formula	symmetry	case	theory	remark	result
GeSi3C3Sn	P3m1	-	rMS-RPBEl	-	density of states within about 0.4 eV of the Fermi level 0.127 states/eV per atom
cobalt chromium sulfide Co2CrS4	I-42m	-	TM	-	density of states within about 0.2 eV of the Fermi level 0.622 states/eV per atom; spin polarisation near the Fermi level 41.03 %; largest spin moment on one atom 1.271 μB
barium strontium zirconium oxide BaSr3Zr4O12	P-42m	+1% biaxial (001) strain at constant perpendicular cell length	r2SCAN meta-GGA	doubtful	hole mass (harmonic mean over directions) 2.667 m_e
MnFe5In4 intermetallic	P4/mmm	-	GGA-PBEsol	-	energy of formation 0.25 eV per atom
Zr2Pd2InBi intermetallic	I-42d	-	PBEsol+DMFT	-	largest lasting moment of a d shell in the paramagnet 0.005 μB; largest instantaneous moment of a d shell 0.795 μB
copper indium gallium oxide Cu2InGaO4	P-6m2	-	r2SCAN meta-GGA	-	density 6.356 g/cm³; mean distance to the nearest neighbour 1.902 Å; lattice constant a 3.132 Å; lattice constant c 23.10 Å; mean distance from the In site to its 6 nearest neighbours 2.141 Å
C24H22N2O4	P-1	at a pressure of 1.5 GPa	rVV10	without LO-TO splitting	top optical phonon 3168 cm⁻¹
Zr2GeSiO8	I-4	-	SevenNet-0 (machine-learned potential)	-	volume 10.5 Å³ per atom
In4HgSb4Se	R3m	+0.8% uniaxial strain parallel to [11-20]	r2SCAN meta-GGA	-	lattice constant a 4.609 Å; lattice constant c 55.76 Å; density 5.921 g/cm³; mean distance to the nearest neighbour 2.769 Å; shortest distance from Se to its first shell of neighbours 2.617 Å; longest distance from Se to its first shell of neighbours 2.834 Å
CuGe2P3	Imm2	-	GGA-PBEsol	-	density of states within about 0.2 eV of the Fermi level 0.083 states/eV per atom; shear modulus (Hill average) 51.93 GPa; Young's modulus (Hill average) 130.4 GPa; Poisson's ratio (Hill average) 0.255; longitudinal speed of sound in a polycrystal 5.995 km/s; transverse speed of sound in a polycrystal 3.437 km/s
FePSe	P21/c	+0.75% uniaxial strain parallel to [001]	SevenNet-0 (machine-learned potential)	-	volume 14.5 Å³ per atom
Ta3Ir4Al intermetallic	P4/mmm	-	r2SCAN meta-GGA	-	lattice constant a 2.885 Å; lattice constant c 14.68 Å; density 18.19 g/cm³; mean distance to the nearest neighbour 2.714 Å